{"formula": "Al1 Ge2 Sb1 Te5", "sg": "P3m1", "xc": "LDA", "formation energy [eV per atom]": -0.17}
{"formula": "Hf1 Mn4 Sc1", "sg": "F-43m", "xc": "PET-OMat-S (machine-learned potential)", "formation energy [eV per atom]": -0.23}